First-principles data

compound  space group  method  volume [Å^3/atom]
CuMg2As2O8  P-1  MACE-MPA-0 (machine-learned potential)  12.7